First-principles data

HSE06 gives HgTa₂O₆ (mercury tantalum oxide) (No. 136) a calculated Eg of 3.94 eV. MS2 gives Pb2AlNbO6 (Fm-3m) a formation energy of -2.26 eV atom⁻¹. r2SCAN predicts that CrMn2Ir3 (Amm2) (on the lattice of CrIr3Ru2) has a density of electronic states g(E) within roughly 0.2 eV on either side of the Fermi level of 0.977 states/eV per atom, a spin polarisation in the vicinity of the Fermi level of 36.81 % and a largest on-site spin moment of 3.597 Bohr magnetons. PBEsol predicts that NiO (nickel oxide) (No. 225) (biaxially strained by +1.6% in the (001) plane, cell otherwise fixed) (remark: not the ground state) has a density of electronic states g(E) within roughly 0.2 eV on either side of the Fermi level of 0.856 states/eV per atom, a mean magnitude of the group velocity on the Fermi surface of 3.433 10⁵ m/s, a spin polarisation in the vicinity of the Fermi level of -18.48 % and a largest on-site spin moment of 1.079 Bohr magnetons. Experimentally, unstrained NiO (rock salt, Fm-3m) has an ordered moment of 2 μB (for Ni).